First-principles data

[r2SCAN+rVV10] Sr2InSbTe5 in Cmc21, 121Sb Mössbauer spectrum: Sb Mössbauer shift δ (w.r.t. InSb) = -6.48 mm/s, Sb quadrupole coupling constant = 3.41 mm/s, zz component of the Sb electric-field-gradient tensor in its principal axis system = -7.78 ×10²¹ V/m², EFG asymmetry (Sb) = 0.07
[r2SCAN+rVV10] Tb5Sb3 in P63/mcm, 121Sb Mössbauer spectrum: Sb Mössbauer shift δ (w.r.t. InSb) = 1.64 mm/s, Sb quadrupole coupling constant = -2.93 mm/s, zz component of the Sb electric-field-gradient tensor in its principal axis system = 6.69 ×10²¹ V/m², EFG asymmetry (Sb) = 0.28
[r²SCAN] Zr2GaSb in P21/m, 121Sb Mössbauer spectrum: Sb Mössbauer shift δ (w.r.t. InSb) = 2.07 mm/s, Sb quadrupole coupling constant = 3.65 mm/s, zz component of the Sb electric-field-gradient tensor in its principal axis system = -8.32 ×10²¹ V/m², EFG asymmetry (Sb) = 0.42
[r²SCAN] Ni14AlSb in P4/mmm, recoil-free γ-ray resonance absorption by antimony-121: Sb Mössbauer shift δ (w.r.t. InSb) = 3.41 mm/s, Sb quadrupole coupling constant = -1.02 mm/s, zz component of the Sb electric-field-gradient tensor in its principal axis system = 2.33 ×10²¹ V/m², EFG asymmetry (Sb) = 0.00
[r2SCAN+rVV10] BaIrSb2 in R-3m, recoil-free γ-ray resonance absorption by antimony-121: Sb Mössbauer shift δ (w.r.t. InSb) = 0.70 mm/s, Sb quadrupole coupling constant = -2.64 mm/s, zz component of the Sb electric-field-gradient tensor in its principal axis system = 6.03 ×10²¹ V/m², EFG asymmetry (Sb) = 0.00
[r²SCAN] IrSb2 in Pnnm, recoil-free γ-ray resonance absorption by antimony-121: Sb Mössbauer shift δ (w.r.t. InSb) = 0.19 mm/s, Sb quadrupole coupling constant = 7.35 mm/s, zz component of the Sb electric-field-gradient tensor in its principal axis system = -16.8 ×10²¹ V/m², EFG asymmetry (Sb) = 0.34
[r2SCAN+rVV10] Ca5Ge2Sb2 in Cmce, 121Sb Mössbauer spectrum: Sb Mössbauer shift δ (w.r.t. InSb) = 1.22 mm/s, Sb quadrupole coupling constant = 1.08 mm/s, zz component of the Sb electric-field-gradient tensor in its principal axis system = -2.47 ×10²¹ V/m², EFG asymmetry (Sb) = 0.56
[r²SCAN] Ba4La2RuSbO12 in C2/m, recoil-free γ-ray resonance absorption by antimony-121: Sb Mössbauer shift δ (w.r.t. InSb) = 8.09 mm/s, Sb quadrupole coupling constant = -0.15 mm/s, zz component of the Sb electric-field-gradient tensor in its principal axis system = 0.34 ×10²¹ V/m², EFG asymmetry (Sb) = 0.96
[r2SCAN+rVV10] La2SbSe5 in Pbam, recoil-free γ-ray resonance absorption by antimony-121: Sb Mössbauer shift δ (w.r.t. InSb) = -4.79 mm/s, Sb quadrupole coupling constant = 0.97 mm/s, zz component of the Sb electric-field-gradient tensor in its principal axis system = -2.21 ×10²¹ V/m², EFG asymmetry (Sb) = 0.63
[r²SCAN] Ca8Pd2Sb in C2/m, recoil-free γ-ray resonance absorption by antimony-121: Sb Mössbauer shift δ (w.r.t. InSb) = 0.74 mm/s, Sb quadrupole coupling constant = -6.27 mm/s, zz component of the Sb electric-field-gradient tensor in its principal axis system = 14.3 ×10²¹ V/m², EFG asymmetry (Sb) = 0.52
[r²SCAN] Ba3CaSb2O9 in P-3m1, recoil-free γ-ray resonance absorption by antimony-121: Sb Mössbauer shift δ (w.r.t. InSb) = 7.71 mm/s, Sb quadrupole coupling constant = -3.04 mm/s, zz component of the Sb electric-field-gradient tensor in its principal axis system = 6.94 ×10²¹ V/m², EFG asymmetry (Sb) = 0.00
[r²SCAN] Sc4BiSbSe2 in P2/m, recoil-free γ-ray resonance absorption by antimony-121: Sb Mössbauer shift δ (w.r.t. InSb) = 1.51 mm/s, Sb quadrupole coupling constant = 0.20 mm/s, zz component of the Sb electric-field-gradient tensor in its principal axis system = -0.45 ×10²¹ V/m², EFG asymmetry (Sb) = 0.50